First-principles data

## tetragonal HgRb2SnTe4 [I-42m], cesium atom occupying a rubidium lattice site (Cs_Rb), 1 in 8
hybrid DFT (HSE06) results
substitution energy E_sub: -0.04 eV

## tetragonal CaGaGeRh2 [I4mm], cadmium atom occupying a gallium lattice site (Cd_Ga), 1 in 5
DFT-PBEsol results
substitution energy E_sub: 1.59 eV

## tetragonal CuPdZn2 [P4/mmm], platinum atom occupying a palladium lattice site (Pt_Pd), 1 in 8
r2SCAN+D3(BJ)-ATM results
substitution energy E_sub: -0.22 eV

## trigonal HfSnZr [P31m], sodium atom occupying a hafnium lattice site (Na_Hf), 1 in 9
PET-OMat-S (machine-learned potential) results
substitution energy E_sub: 1.35 eV

## tetragonal zircon BiO4V, indium atom occupying a vanadium lattice site (In_V), 1 in 6
SCAN+rVV10 results
remark: doubtful: it includes the strain energy of another functional's geometry
substitution energy E_sub: 7.89 eV

## cubic Ca4Cu [Pm-3m], gold atom occupying a copper lattice site (Au_Cu), 1 in 8
optB88-vdW results
substitution energy E_sub: -1.48 eV

## monoclinic F4IrO2Rb2 [C2/m], nitrogen atom occupying an oxygen lattice site (N_O), 1 in 8
r2SCAN+rVV10 results
remark: doubtful: it includes the strain energy of another functional's geometry
substitution energy E_sub: 2.80 eV

## Ti3Sn [Pm-3m], Mn substituting for Ti, 1 in 24
DFT-PBEsol results
substitution energy E_sub: 0.77 eV